Simulation summary

crystal, case, method, remark, adsorption energy relative to that on the clean surface (positive = destabilized) [eV]
Ir(MeCp)(cod) adsorbed on Ir(211) precovered with 5.5 H per nm², "1.82 nm² cell, cod: 1,5-cyclooctadiene", rev-vdW-DF2, "this method missed its lab check on clean surfaces; an adsorbate's ring lies on the surface, and has nearly left its metal; it binds differently on the clean surface", 1.28
MoBr4 adsorbed on Si-terminated Mo3Si(110) precovered with 7.4 CH3 per nm², 1.35 nm² cell, rev-vdW-DF2, this method missed its lab check on clean surfaces; it may split as it lands; the layer has a lower arrangement that the search missed; it binds differently on the clean surface, 3.16
"SiH3Cl/RhSi(011) (MnP-type, b < a < c setting, Si-terminated) with 8.8 Cl/nm² preadsorbed", cell cross-section 1.58 nm^2, rev-vdW-DF2, this method missed its lab check on clean surfaces; an adsorbed state may be short-lived; it binds differently on the clean surface, 0.34
SiH3SiH2 adsorbed on the Ru(0001) surface precovered with 5.9 × 10^14 Cl atoms/cm², cell cross-section 1.02 nm^2, r2SCAN+rVV10//rev-vdW-DF2, the same calculation in rev-vdW-DF2 missed its lab check on clean surfaces; an adsorbate has partly split; an adsorbed state may be short-lived, 2.05
CH2 on Mo(110) with 2.9 preadsorbed (CH3)3CN per nm², cell cross-section 1.75 nm^2, r2SCAN+rVV10//rev-vdW-DF2, the same calculation in rev-vdW-DF2 missed its lab check on clean surfaces; the clean surface's cell may differ in width, 0.17
Rh(EtCp)(cod) adsorbed on Rh(111) precovered with 7.6 O per nm², "1.57 nm² cell, cod: 1,5-cyclooctadiene", optB88-vdW//rev-vdW-DF2, "the same calculation in rev-vdW-DF2 missed its lab check on clean surfaces; includes a transfer of charge that depends on the cell, and is probably overstated; the layer has a lower arrangement that the search missed; the search may have missed a lower arrangement of the layer; it binds differently on the clean surface", -0.03
SiCl4 adsorbed at Co/Si-terminated CoSi(100) with 1.3 nm⁻² of pre-adsorbed iPr-amd, "1.56 nm² cell, iPr-amd: N,N'-diisopropylacetamidinate", rev-vdW-DF2, this method missed its lab check on clean surfaces; the clean surface's cell may differ in width, 0.16
AlH(CH3)2 adsorbed on F-precovered (13.0 nm⁻²) Al-terminated RuAl(100), cell cross-section 1.07 nm^2, rev-vdW-DF2, this method missed its lab check on clean surfaces; the surface itself rearranges; it binds differently on the clean surface, 0.32
Si2Cl6 adsorbed on Si-terminated CoSi2(111) precovered with 3.4 acac per nm², "1.49 nm² cell, acac: acetylacetonate", RPBE//rev-vdW-DF2, the same calculation in rev-vdW-DF2 missed its lab check on clean surfaces; the surface itself rearranges; the layer rearranges into a lower form than its reference; the layer has a lower arrangement that the search missed; the clean surface's cell may differ in width, -0.11
SiH2I2 adsorbed on Si-terminated NbSi2(10-12) precovered with 7.8 CH3 per nm², 1.53 nm² cell, optB88-vdW//rev-vdW-DF2, the same calculation in rev-vdW-DF2 missed its lab check on clean surfaces; the surface itself rearranges; an adsorbed state may be short-lived; it may split as it lands; an adsorbate has partly split; may include a further rebuilding of the surface; it binds differently on the clean surface, 0.93
"SiH3N(CH3)2 adsorbed on the CH3-precovered, Si-terminated C54-TiSi2(111) surface (8.8 CH3/nm²)", cell cross-section 1.36 nm^2, rev-vdW-DF2, this method missed its lab check on clean surfaces; the surface itself rearranges; an adsorbed state may be short-lived; it may split as it lands; may include a further rebuilding of the surface; it binds differently on the clean surface, 0.68
Co(CO)4 adsorbed on Al/Co-terminated CoAl(110) precovered with 14.3 Al per nm², 0.91 nm² cell, rev-vdW-DF2, this method missed its lab check on clean surfaces; an adsorbed state may be short-lived; it may split as it lands; the clean surface was searched harder than the layer, 1.40